According to PBE0@PBE, the (110) face of zinc-blende CdSe in F$\bar{4}$3m, #216 (12.9 Å film) has an electron affinity (EA) of 3.97 eV. Experimentally, CdSe (P63mc) has an electron affinity of 4.95 eV (approximate value).
At the r²SCAN level, the (0001) face of Sr$_3$CrN$_3$ in P6$_3$/m, #176 (10.5 Å film) (remark: doubtful) shows an ionization potential (IP) of 2.43 eV.
According to r²SCAN, Cr$_2$AlB$_2$ in Cmmm, #65 (under +1% of biaxial strain in the (100) plane (on the ordered crystal's own axes)) has a density of states N(E) averaged over approximately E$_F$ ± 0.4 eV of 0.515 states/eV per atom.
According to GGA-PBE, Al$_6$As$_2$PSb$_3$ in Pmm2, #25 has an electron effective mass of 0.26 m_0.